Ni2Al3 (P-3m1), C_i center, p(CH4) = p(H2) = 1 bar, assuming no compound formation by r2SCAN+rVV10 on rescaled r2SCAN geometries (remark: not checked against measurements) → common logarithm of the equilibrium C-to-host atom ratio in solid solution at 400 °C -22.2, common logarithm of the equilibrium C-to-host atom ratio in solid solution at 800 °C -11.5
pristine NiAl(110), ordered monolayer of the phosphonic acid C12H27O3P (R-PO(OH)2 → RPO3* + H2, R = dodecyl), surface density 3.46 molecules per nm², 2 in each cell by r2SCAN+rVV10 on rev-vdW-DF2 geometries (remark: not checked against measurements; the molecules pull a cation off the surface, and may etch it) → ΔE_rxn per molecule (vs uncoated surface + gas, negative if favourable) -3.90 eV
SiCl2 adsorbed on Si-terminated Mo3Si(110) precovered with 4.4 Cl per nm², surface cell area 1.35 nm² by rev-vdW-DF2 → q_ads (Bader) -0.25 e, ΔΦ (after minus before adsorption) 0.01 eV, ω_max of the adsorbate (harmonic) 544 cm-1
Al2SiO5 with an amorphous structure, reaction Al-O + NH3 → Al-NH2 + H-O of one molecule with one Al-O bond, one typical site with d(Al–O) = 1.8 Å, CN(attacked Al) = 4 O, CN(leaving O) = 1 Si + 2 Al, angles at O = 92° and 138° to this bond by PBE0-D3(BJ) on r2SCAN+rVV10 geometries (remark: barely checked against measurements; a learned potential made the glass; other bonds change too; probably about 0.2 eV too low, to judge by coupled cluster on molecules; the search is unsure in glasses with a metal) → E(TS) − E(free molecule) − E(empty glass) 2.72 eV, activation energy relative to the molecule's lowest-energy state next to the bond 2.92 eV
m-HfO2, Lu_Hf-Nb_Hf complex, charge -1, spin 1/2, about C1 symmetry, nucleus: Hf with 7 O at 2.01 to 2.27 Å, 3.4 Å from the atom with the most spin by PBEsol on HSE06 geometries (remark: hardly checked against measurements for such a metal; the isotropic part lacks core polarization) → ¹⁷⁷Hf isotropic hyperfine parameter a_iso 5.11 MHz, ¹⁷⁷Hf anisotropic hyperfine parameter b (A∥ = a + 2b) 0.61 MHz
bare Si0.5Ge0.5(100), with buckled dimers (p(2×2)), surface Si atom (bonded to Si and 2 Ge, and to Cl of the adsorbate; 0.7 Å below the adsorbate-free surface's top heavy atom) beside intact adsorbed SiMe3Cl, coverage 0.82 per nm² by PBEsol ΔSCF on r2SCAN+rVV10 geometries (remark: its lab check passed, but had no case like this; one random arrangement of the alloy; at best metastable, as a reacted form is lower) → Si 2p3/2 binding energy (referenced to the vacuum level of the adsorbate-free surface, calibrated to one measured line) 104.91 eV, ΔBE(Si 2p3/2) vs. the substrate peak 0.62 eV
gaseous LaH(NHMe)2, name: hydridobis(methylamido)lanthanum by G0W0@ωB97X-D3(BJ)//ωB97X-D3(BJ) (remark: not checked against measurements) → binding energy of occupied level 1, counted from the highest, with levels of like energy grouped 8.1 eV, binding energy of occupied level 2, counted from the highest, with levels of like energy grouped 8.2 eV, binding energy of occupied level 3, counted from the highest, with levels of like energy grouped 8.5 eV, binding energy of occupied level 4, counted from the highest, with levels of like energy grouped 10.6 eV, binding energy of occupied level 5, counted from the highest, with levels of like energy grouped 13.6 eV, binding energy of occupied level 6, counted from the highest, with levels of like energy grouped 14.5 eV
HfZrO4 (Pc), N_O-Ti_Hf complex, polar orthorhombic phase, alternating Hf/Zr (001) layers, charge state +1, O site coordinated by 2 Hf (2.04–2.14 Å) and 1 Zr (2.17 Å) by r2SCAN (remark: such values missed their lab check, which had only other elements) → Zr 3d binding energy shift relative to defect-free bulk in the initial-state approximation (single atom 2.8 Å from the defect centre) 0.12 eV, Hf 4f binding energy shift relative to defect-free bulk in the initial-state approximation (single atom 3.0 Å from the defect centre) 0.03 eV, Zr 3d binding energy shift relative to defect-free bulk in the initial-state approximation (single atom 3.4 Å from the defect centre) 0.11 eV
non-crystalline SiO2 bearing 4.1 surface OH groups per nm², reaction O-H* + O-Pd(hfac)* → (O)2Pd* + Hhfac (later ligand exchange; following O-H* + Pd(hfac)2 → O-Pd(hfac)* + Hhfac; the grafted Pd is bonded to one O and one OH of the surface), 1.45 nm² supercell by transition-state theory on r2SCAN+rVV10 (remark: this method missed its lab check on barriers; may be largely strain; one patch of a glass that a learned potential made; the products lie above the transition state) → log₁₀(k_f / s⁻¹) from the initial state, T = 100 °C -5.1, log₁₀(k_f / s⁻¹) from the initial state, T = 200 °C -1.3, log₁₀(k_f / s⁻¹) from the initial state, T = 300 °C 1.2, log₁₀(k_f / s⁻¹) from the initial state, T = 400 °C 2.9
near-interfacial V_O defect containing 2 added F atoms, m-HfO2(001) on a-SiO2, 2.0 Å deep in a-SiO2, measured from interface 1 by HSE06 (remark: one site in one model; shallow levels aren't counted) → stable charge across the gap of monoclinic HfO2 0.00 e
amorphous phase of In-Ga-Zn-O with 1:3:6 cation stoichiometry, O atom (bonded to 1 Ga and 2 Zn; 3.13 Å from the defect) at an O vacancy (charge +2; the missing O was bonded to 1 Ga and 3 Zn; nearest metals Zn at 2.0 Å, Zn at 2.0 Å, Ga at 2.2 Å, Zn at 2.8 Å and Ga at 3.0 Å) by r2SCAN (remark: not checked against measurements; a learned potential made the glass; includes a lasting rearrangement of the glass; without the cell's charged background, about 0.2 eV higher per unit of positive charge; with the core hole its sign may differ) → initial-state O 1s core-level shift (CLS) from the mean O binding energy in the defect-free film 0.04 eV, initial-state oxygen 1s core-electron binding energy minus that of the same atom without the defect -0.09 eV
gas-phase ion-pair formation e⁻ + As(SMe)3 → As(SMe)2⁺ + SMe⁻ + e⁻ by r2SCAN-D4//ωB97X-D3(BJ) (remark: not checked against measurements) → thermodynamic threshold (T = 0 K) 7.39 eV
alpha-quartz GeO2, Va_Ge-Va_O complex, charge +1, spin 1/2, about C1 symmetry, nucleus: O with 1 Ge at 1.77 Å, with the most spin by r2SCAN on HSE06 geometries (remark: in a test radical the isotropic part was over 25% off the all-electron value) → isotropic ¹⁷O HFCC -93.4 MHz, A_dip(¹⁷O) (A∥ = A_iso + 2A_dip) -137 MHz
cluster of 2 Pd atoms on Si(111) with each top Si atom bonded to one CH3, most favorable adsorption geometry found, cluster unreacted with the surface by HSE06+D3(BJ)//r2SCAN+rVV10 (remark: the same calculation in r2SCAN+rVV10 missed its lab check; may include a change of the surface itself; an atom lies within the surface; the lowest form lies wholly beneath the top layer; a much lower form may have been missed; rests on an intact structure that is metastable against reacting with the surface; a lower structure may have been missed; the heaped form may be barely stable, or a saddle; the flat form isn't level) → −E_form per atom of the adsorbed cluster, relative to isolated adatoms (positive = stable) 0.10 eV, E_detach (one atom to an isolated adatom) 0.19 eV
SiOCN glass (H atomic fraction 11%, model stoichiometry Si40O40N18C10H14), reaction Si-C + HBr → Si-Br + H-C of one molecule with one Si-C bond, d(Si–C) = 1.98 Å, bond selected for a low-lying TS and product, attacked Si bonded to 2 O + 1 N + 1 C, leaving C bonded to 2 H + 2 Si, angles 97°, 109°, 140° to the bond by transition-state theory on r2SCAN+rVV10 (remark: not checked against measurements; the glass is a bond-switching model; may be several orders of magnitude too high; no tunnelling or back reaction) → decadic logarithm of the rate coefficient in s⁻¹ for a molecule in the site neighbouring the bond at 25 °C -5.1, log10 of the reaction rate per bond in s⁻¹ at 25 °C, in equilibrium with the gas at 1 bar -5.1
PdCl2(s) (Pnnm), etch reaction PdCl2(s) + DME(g) → PdCl2(DME)(g) (DME = 1,2-dimethoxyethane) by HSE06-D3(BJ)//r2SCAN+rVV10 (remark: only r2SCAN+rVV10 has a lab check's verdict) → overall reaction energy, normalised to the number of atoms removed 1.18 eV
an As vacancy near the interface of pseudomorphic Al0.25Ga0.75As on GaAs(001), 0.7 Å into the GaAs from interface 1, at a site bonded to 4 Ga by HSE06 (remark: one site in one model; a metastable level; this method missed its lab check) → optical (vertical) defect level for charge +3 → +2, referenced to the valence band edge of GaAs 0.40 eV, Franck-Condon shift in the final state of the +3 → +2 charge transition 0.32 eV, mass-weighted displacement ΔQ between charge states +3 and +2 5.2 amu^½ Å
gaseous Pt(MeCp), name: (methylcyclopentadienyl)platinum by binary-encounter-Bethe (BEB) theory on G0W0 levels//ωB97X-D3(BJ) (remark: not checked against measurements) → total ionisation cross section σ_ion for 50 eV electrons 24.3 Å², total ionisation cross section σ_ion for 70 eV electrons 25.0 Å², total ionisation cross section σ_ion for 100 eV electrons 24.0 Å², total ionisation cross section σ_ion for 200 eV electrons 18.8 Å², total ionisation cross section σ_ion for 500 eV electrons 10.9 Å², total ionisation cross section σ_ion for 1000 eV electrons 6.62 Å²
bare wurtzite ZnO(10-10), ordered monolayer of the carboxylic acid C13H23F3O2 (R-COOH → RCOO* + H*, R = 12,12,12-trifluorododecyl, H* on a surface anion) by optB88-vdW on rev-vdW-DF2 geometries (remark: not checked against measurements; a small difference, which magnifies errors) → grafting energy per additional molecule between grafting densities of 2.39 and 2.98 nm⁻² (negative = favourable) -4.1 eV, grafting energy per additional molecule between grafting densities of 2.98 and 3.98 nm⁻² (negative = favourable) -2.8 eV
bare Ta(110), C atom (bonded to 3 H and C) of intact adsorbed EtSH, coverage 0.81 per nm² by r2SCAN on r2SCAN+rVV10 geometries (remark: at best metastable, as a reacted form is lower) → C Bader charge (ground state) 0.07 e
amorphous phase of In-Ga-Zn-O with 3:1:1 cation stoichiometry, In atom (bonded to 6 O at 2.07 to 2.35 Å) (the lower in coupling of 2 such), melt-quench model no. 7, without defects by r2SCAN (remark: such values missed their lab check, which had only other elements; a learned potential made the glass) → indium-115 quadrupolar coupling C_Q -152 MHz, electric-field-gradient (EFG) asymmetry η 0.20
amorphous Ga-Zn oxide (Ga:Zn = 1:2), Ga atom (with a share of the trapped electrons; neighbours O at 1.90, 1.94 and 1.97 Å; nearest metal Zn at 2.40 Å; 1.92 Å from the defect) at an O vacancy holding one H (charge -1; as H on metal; the missing O was bonded to 2 Ga and 1 Zn; nearest metals Zn at 1.8 Å, Ga at 1.9 Å, Ga at 2.1 Å, Zn at 2.7 Å and Ga at 3.4 Å) by r2SCAN (remark: not checked against measurements; a learned potential made the glass; metals trap two of the electrons, and in HSE06 such forms are almost never as stable as charge +1; without the cell's charged background, about 0.2 eV higher per unit of positive charge; with the core hole its sign may differ) → initial-state Ga 1s core-level shift (CLS) from the mean Ga binding energy in the defect-free film -0.05 eV, initial-state gallium 1s core-electron binding energy minus that of the same atom without the defect -0.53 eV
amorphous phase of In-Ga-Zn-O with 3:2:1 cation stoichiometry, O atom (of those within 4 Å) whose 1s level changes most at an O vacancy (charge 0) by r2SCAN ΔSCF (remark: not checked against measurements; a learned potential made the glass; some sites may ionize in a larger cell; some sites aren't minima in HSE06; some sites include a lasting rearrangement of the glass) → mean shift in O 1s core-electron binding energy (ΔCEBE) across the 7 sites whose first coordination shell is 1 In, 1 Ga and 1 Zn, measured from the O average in the defect-free film -0.12 eV
the aqueous reaction H3PO4 + Si(SiH3)3(NHSiH3) → SiH3(NH2) + Si(SiH3)3(OP(O)(OH)2), undissociated molecules at 1 mol/L in pure water, no explicit solvent by ωB97M-V/SMD//B3LYP-D4 (remark: checked against only a few measurements) → change in Gibbs energy on reaction at 25 °C -26.6 kJ/mol, ΔE_elec of reaction -31.1 kJ/mol